First-principles data

[DFT-r2SCAN] low-density amorphous InGaZnO4 (4.75 g/cm³), Ga atom (bonded to 4 O; 3.18 Å from the defect) at an O vacancy holding one H (charge +1; as H on metal; the missing O was bonded to 1 In, 1 Ga and 1 Zn; nearest metals Zn at 1.8 Å, Ga at 2.2 Å, In at 2.2 Å, Ga at 3.2 Å and Zn at 3.7 Å) (remark: such values missed their lab check; a learned potential made the glass): C_Q (e²qQ/h) of ⁷¹Ga = 24.4 MHz, asymmetry parameter of the nuclear quadrupole interaction = 0.22